EuBi2O4I (space group P4/mmm, #123) by r²SCAN and HSE06 → wavenumber of the highest-lying longitudinal polar phonon 507 cm⁻¹
Sr3LaMn2W2O12 (space group P1, #1) by r²SCAN+U and HSE06 → wavenumber of the highest-lying longitudinal polar phonon 797 cm⁻¹
Ba3In2P4 (space group Pnnm, #58) by r²SCAN and r²SCAN+rVV10 → wavenumber of the highest-lying longitudinal polar phonon 317 cm⁻¹
TlIO3 (space group R3m, #160) by r2SCAN meta-GGA → wavenumber of the highest-lying longitudinal polar phonon 787 cm⁻¹
BaGe4O9 (space group P321, #150) by r2SCAN meta-GGA → wavenumber of the highest-lying longitudinal polar phonon 901 cm⁻¹
MgAl2S4 (space group R-3m) by r²SCAN and r²SCAN+rVV10 → wavenumber of the highest-lying longitudinal polar phonon 596 cm⁻¹
CaV2O6 (space group C2/m, #12) by r2SCAN meta-GGA → wavenumber of the highest-lying longitudinal polar phonon 1051 cm⁻¹
Cu(NO3)2 (space group Pmn21) by r²SCAN and HSE06 → wavenumber of the highest-lying longitudinal polar phonon 1548 cm⁻¹
Sr2V2O7 (space group P-1, #2) by r2SCAN meta-GGA → wavenumber of the highest-lying longitudinal polar phonon 987 cm⁻¹
AgBiZrS4 (space group Imma, #74) by r2SCAN meta-GGA → wavenumber of the highest-lying longitudinal polar phonon 336 cm⁻¹
MnB2S4O16 (space group P21/c) by r²SCAN+U and HSE06 → wavenumber of the highest-lying longitudinal polar phonon 1412 cm⁻¹
FeZr3F15 (space group R-3c) by r²SCAN+U and HSE06 → wavenumber of the highest-lying longitudinal polar phonon 662 cm⁻¹
Li4NH (space group I41/a, #88) by r2SCAN meta-GGA → wavenumber of the highest-lying longitudinal polar phonon 977 cm⁻¹
Ag2Mn3V3O12 (space group C2/c, #15) by r²SCAN+U and HSE06 → wavenumber of the highest-lying longitudinal polar phonon 889 cm⁻¹
spinel CdCr2S4 (space group Fd-3m, #227) by r²SCAN and HSE06 → wavenumber of the highest-lying longitudinal polar phonon 384 cm⁻¹
CaZnF4 (space group I41/a) by r2SCAN meta-GGA → wavenumber of the highest-lying longitudinal polar phonon 523 cm⁻¹